DFT results

YbAuAs in P6<sub>3</sub>/mmc, hexagonal; r2SCAN; E<sub>form</sub> -0.97 eV per atom
LaAg<sub>3</sub>Zn in I4mm, tetragonal; r2SCAN; E<sub>form</sub> -0.21 eV per atom